First-principles data

Calculations on BiSbSnZn (space group R3m) with DFT-LDA yield a formation energy of 0.07 eV/atom.

With r²SCAN, we obtain for AlLa$_3$S$_6$ (space group P3m1) a volume of 24.8 Å³/atom.

With r2SCAN+D3(BJ)-ATM, we obtain for GaH$_4$Rb (space group F$\bar{4}$3m) (+1% equibiaxial strain in (111)) a static dielectric constant of 5.3.

With PBEsol+DMFT, we obtain for SrCa₂LaNi (space group P4/mmm) a computed band gap of 0.00 eV.